Computed values

HSE run on Mn₂TaS₆, Se(S) center (next to 2 Mn and 1 Ta) in a sheet, 1 in 18 finished: net spin magnetization integrated over the cell = 16 μ_B, largest single-site spin moment (m_max) = 3.129 μ_B
PET-OMat-S (machine-learned potential) run on Zr₂AsN in P4/mmm, No. 123, (110)-oriented surface, 7.6 Å film finished: γ_surf = -0.1 J m⁻²
EAM (force field) run on AuNi in P4/nmm, No. 129, (001)-oriented surface, 6.9 Å film finished: γ_surf = 1.0 J m⁻²
PET-OMAD-S (machine-learned potential) run on SnPbSeTe in R3̄m, No. 166, P(Te) center (next to 6 Sn), 1 in 8 finished: substitutional energy = 0.9 eV
r²SCAN run on LaPt3B in Pm finished: a = 4.042 angstrom, length of lattice vector b = 4.042 angstrom, lattice constant c = 5.135 angstrom
evGW0@r²SCAN run on monoclinic AlNbO4 in C2/m, Zr substituting for Al, 1 in 6 finished: computed widest gap in the density of states around EF = 3.999 eV, computed energy of the lowest unoccupied state relative to the highest occupied state = 1.268 eV
r²SCAN run on Rb2PdH4 in I4/mmm, (100) surface, 9.0 Å film finished: E_vac − E_VBM = 4.7 eV
r²SCAN run on BiHfCa₂O₆ in C2/m, No. 12 finished: volume = 14 Å3/atom